Simulation summary

Br atom transfer from adsorbed SiHBr to the Si-terminated Mo3Si(110) surface, leaving SiH*
functional: rev-vdW-DF2
remark: not checked against measurements
energy of reaction with all species adsorbed separately: -0.09 eV